PET-MAD-S 1.6 (machine-learned potential) gives B2 ruthenium aluminide in Pm-3m, #221 (+1.5% shear, axes [001] and [110]) a lowest optical-branch frequency at the BZ center (negative for an imaginary mode) of 310.1 cm⁻¹.
DFT (PBEsol) gives VRu2Zn in Fm-3m, #225 (P = 10 GPa) a lowest optical-branch frequency at the BZ center (negative for an imaginary mode) of 174.9 cm⁻¹.